Calculations on the B(Al) defect in InAl3P4 (space group P-43m, cubic) (an ordered alloy) with DD-RSH-CAM yield a distance from the B atom to its nearest neighbour, P (charge 0) of 2.07 Å and a displacement of the B atom from the lattice site (charge 0) of 0.01 Å.